Calculated properties

compound  case  method  remark  ¹⁷O C_Q [MHz]
amorphous InGaZnO4 (cooled at 3 K/ps)  O atom (bonded to 2 Ga and 1 Zn at 1.84 to 1.97 Å), defect-free, quenched sample 4  r²SCAN with semicore states  such values missed their lab check; a learned potential made the glass  5.48